Computed values

Task: estimate the MACE-MPA-0 (machine-learned potential) result for α-TiPt (-2% biaxial strain parallel to (001)).
Answer: lowest q = 0 optical phonon frequency ν<sub>opt</sub> (minus sign if imaginary) 64.74 cm⁻¹